DFT results

Mo4STe7 (Pm), 2D sheet, 1 layer by optB86b-vdW → computed band-gap energy 0.00 eV
Pt9Ga2Sn (P-3m1) by r2SCAN → computed band-gap energy 0.00 eV
galena (PbS) (Fm-3m) by HSE06 → computed band-gap energy 0.98 eV [observed: band gap 0.42 eV (NaCl type)]
rutile titanium dioxide, (100) face, 6.9 Å film by r2SCAN → computed band-gap energy 2.54 eV [observed: bulk TiO2 (rutile, P42/mnm): band gap 3.03 eV (direct forbidden)]